Simulation summary

Formula & Space group & Method & Volume-specific absorption cross-section σ$_{abs}$/V of a small sphere in H₂O (400–700 nm) [μm²/μm³] & Volume-specific absorption cross-section σ$_{abs}$/V of a small sphere in H₂O (700–1350 nm) [μm²/μm³] \\
\hline
Hf$_2$SnN MAX phase & P6$_3$/mmc, #194 & r²SCAN & 14 & 5.2 \\
Mg5ZnIn6 & Immm & r²SCAN & 5.0 & 2.0 \\
monoclinic V$_2$W$_3$Al & C2/m, #12 & r²SCAN & 10 & 3.8 \\
orthorhombic Mg$_8$Pt$_2$Ag & Imm2, #44 & r²SCAN & 20 & 3.1 \\
hexagonal CaAuSi & P6$_3$/mmc, #194 & r²SCAN & 29 & 7.0 \\
hexagonal SrLa$_2$Au$_6$ & P6/mmm, #191 & r²SCAN & 30 & 7.2 \\
orthorhombic In$_3$Te & Imma, #74 & r2SCAN+rVV10 & 11 & 4.4 \\
Ti3Rh2Si3 & Cmcm & r²SCAN & 14 & 4.6 \\
hexagonal Ca$_2$Pt & P$\bar{6}$2m, #189 & r²SCAN & 34 & 5.3 \\
cubic Sc$_3$Sn & Pm$\bar{3}$m, #221 & r²SCAN & 19 & 8.4 \\
Ni3Cu & I4/mmm & r²SCAN & 17 & 3.2 \\
monoclinic Co$_3$Ir$_2$ & C2/m, #12 & r²SCAN & 9.7 & 3.6 \\
tetragonal Sc$_3$Rh$_2$Au & P4/mmm, #123 & r²SCAN & 24 & 6.3 \\
Co₉SmSi₄ & I4/mcm, no. 140 & r²SCAN & 17 & 5.0 \\
hexagonal Ag$_2$Au$_6$Si & P$\bar{6}$2m, #189 & r²SCAN & 23 & 2.8 \\
orthorhombic LuIrH$_3$ & Cmcm, #63 & r²SCAN & 17 & 1.2 \\